Computed values

Calculations on H3CO–Si–CH2–Si–F dimers at +1.5% strain with DFT-PBE yield a combined strain and steric hindrance energy of 0.30 eV per dimer. Calculations on the H3CO–Si(O)(O)–Si–NH2 surface dimer under +0.5% strain with DFT-PBE yield a combined strain and steric hindrance energy of 0.70 eV per dimer.